First-principles data

With MACE-MPA-0 (machine-learned potential), we obtain for a neutral hydrogen interstitial (H_{i}) in hexagonal CuH (copper hydride) [P63mc] (48-atom cell, Cu-rich) a defect formation energy of 1.13 eV. Calculations on a neutral arsenic antisite on the indium site (As_{In}) in orthorhombic Al2 As1 In1 P2 [Imm2] (30-atom cell, from the pure elements) with DFT (PBEsol) yield a defect formation energy of 1.65 eV. Calculations on a neutral arsenic interstitial (As_{i}) in luzonite-type In0.25Ga0.75As (32-atom cell, from the pure elements) with r²SCAN+D3(BJ)-ATM (remark: doubtful: it includes the strain energy of another functional's geometry) yield a defect formation energy of 3.14 eV. Calculations on a neutral N interstitial in Mg4HfN4 [P-43m] (36-atom cell, from the pure elements) with DFT (PBE) (remark: doubtful: it includes the strain energy of another functional's geometry) yield a defect formation energy of 2.23 eV. Calculations on a neutral hydrogen interstitial (H_{i}) in hexagonal Mg2 O12 Pb1 S3 [P63/m] (36-atom cell, from the pure elements) with DFT (PBEsol) (remark: doubtful: it includes the strain energy of another functional's geometry) yield a defect formation energy of 2.42 eV. With DFT (PBE), we obtain for a neutral silicon monovacancy (V_{Si}) (next to 3 Ge, 2 Si and 5 W) in orthorhombic Ge1 Si5 W3 [Fmm2] (27-atom cell, from the pure elements) a defect formation energy of 1.96 eV. With AM05, we obtain for a neutral oxygen interstitial (O_{i}) in trigonal Al3 Cu2 [P-3m1] (30-atom cell, Al-rich) (remark: doubtful: it includes the strain energy of another functional's geometry) a defect formation energy of -2.57 eV. With DFT-LDA, we obtain for a neutral selenium monovacancy (V_{Se}) (next to 1 Pt and 2 Sn) in a sheet of Pt1 Se4 Sn1 (under -2% of biaxial strain in its plane, 36-atom cell, from the pure elements) (remark: doubtful: it includes the strain energy of another functional's geometry) a defect formation energy of 1.82 eV. With DFT (PBEsol), we obtain for a neutral niobium monovacancy (V_{Nb}) in A15 Nb3Sb (32-atom cell, Nb-rich) a defect formation energy of 2.66 eV. With PET-MAD-S 1.6 (machine-learned potential), we obtain for a neutral hafnium monovacancy (V_{Hf}) (site 3 of 3) in monoclinic ordered Hf0.5Ti0.5 [Cm] (36-atom cell, Hf-rich) a defect formation energy of 2.08 eV. Calculations on a neutral Cd vacancy (site 1 of 2) in Cd2TiSnO6 [R3] (40-atom cell, from the pure elements) with r2SCAN meta-GGA yield a defect formation energy of 5.98 eV. With r2SCAN meta-GGA, we obtain for a neutral O vacancy (next to 3 Mg and 3 Zn) in Mg3Zn2O5 [C2/m] (30-atom cell, from the pure elements) (remark: doubtful: it includes the strain energy of another functional's geometry) a defect formation energy of 5.62 eV. Calculations on a neutral Sb-on-As antisite in Sb2AsS2 [C2/m] (30-atom cell, from the pure elements) with DFT (PBEsol) yield a defect formation energy of 0.17 eV. With PET-OMAD-S (machine-learned potential), we obtain for a neutral nitrogen monovacancy (V_{N}) (site 1 of 5) in rhombohedral Hf2 N5 Nb1 Ti2 [R3m] (40-atom cell, from the pure elements) a defect formation energy of 3.06 eV. Calculations on a neutral Mg vacancy in MgZnO2 [Pmn21] (under +0.8% of biaxial strain in the (001) plane ({0001} on the underlying hexagonal axes), 32-atom cell, from the pure elements) with PET-OMat-S (machine-learned potential) yield a defect formation energy of 8.01 eV. With rev-vdW-DF2, we obtain for a neutral Te vacancy (next to 3 Ge and 3 Sc) in ScGe2SbTe5 [P3m1] (36-atom cell, from the pure elements) a defect formation energy of 2.76 eV.